First-principles data

* a-SiO2, surface OH number density = 4.1 per nm², etch step (*O)SiF3 + HF(g) + NH3(g) → *OH + NH3(g) + SiF4(g) (HF breaking the last Si-O back bond, with NH3 as the proton's relay; once the site has reacted with 1 HF), Si site with initial d(Si–F) = 1.56, 1.57, 1.57 Å and d(Si–O) = 1.59 Å, 1.45 nm² supercell: ωB97M-V//r2SCAN+rVV10 with a CCSD(T) cluster correction (remark: r2SCAN+rVV10 missed its lab check on barriers; a barrierless path may exist; a higher saddle may lie on the way; one patch of a glass that a learned potential made; one site of one small amorphous model; the saddle covers only a later part of the step; the surface is metastable, as it has a lower form) reaction barrier with respect to the adsorbed reactant 0.50 eV, transition state energy with respect to the separated reactants -0.88 eV